Hf₀.₄₉Al₀.₄₄Si₀.₀₇O₁.₁₂₄N₀.₄₃₇ glass | r2SCAN with HSE06's shift (remark: a learned potential made the glass) | computed Tauc band gap 4.13 eV | refractive index at 633 nm 2.082
(Al₂O₃)₀.₂₀₇(SiO₂)₀.₃₃₃(TiO₂)₀.₃₃₃(B₂O₃)₀.₁₂₇ glass | r2SCAN with HSE06's shift (remark: a learned potential made the glass) | computed Tauc band gap 4.38 eV | refractive index at 633 nm 1.738
amorphous Zn19Te81 oxide | r2SCAN with HSE06's shift (remark: a learned potential made the glass) | computed Tauc band gap 3.65 eV | refractive index at 633 nm 2.159
Ge₁₁Si₇As₂₃Se₅₉ glass (at.%) | r2SCAN with HSE06's shift (remark: a learned potential made the glass; this method failed a lab check: Tauc gap, between like materials) | computed Tauc band gap 1.62 eV
amorphous Si65Y21Ca14 oxynitride with 32% N | r2SCAN with HSE06's shift (remark: a learned potential made the glass) | computed Tauc band gap 4.92 eV | refractive index at 633 nm 1.811
Ge₂₂As₄₀Se₃₈ glass (at.%) | r2SCAN with HSE06's shift (remark: a learned potential made the glass; this method failed a lab check: Tauc gap, between like materials) | computed Tauc band gap 1.11 eV
(La₂O₃)₀.₈₃(Al₂O₃)₀.₁₇ glass | r2SCAN with HSE06's shift (remark: a learned potential made the glass) | computed Tauc band gap 5.06 eV | refractive index at 633 nm 2.033
Si₀.₅₇B₀.₄₃O₁.₀₀₇N₀.₅₁₉ glass | r2SCAN with HSE06's shift (remark: a learned potential made the glass) | computed Tauc band gap 5.18 eV | refractive index at 633 nm 1.641
(TiO₂)₀.₅₀₃(Nb₂O₅)₀.₁₇(SiO₂)₀.₃₂₇ glass | r2SCAN with HSE06's shift (remark: a learned potential made the glass) | computed Tauc band gap 4.27 eV | refractive index at 633 nm 2.065
(SiO₂)₀.₉₃₆(B₂O₃)₀.₀₆₄ glass | r2SCAN with HSE06's shift (remark: a learned potential made the glass) | computed Tauc band gap 8.32 eV | refractive index at 633 nm 1.445
(SiO₂)₀.₈₃(K₂O)₀.₁₇ glass | r2SCAN with HSE06's shift (remark: a learned potential made the glass) | computed Tauc band gap 6.13 eV | refractive index at 633 nm 1.468
Si₀.₇₅Zr₀.₂₅O₁.₃₃₃N₀.₄₄₄ glass | r2SCAN with HSE06's shift (remark: a learned potential made the glass) | computed Tauc band gap 4.20 eV | refractive index at 633 nm 1.786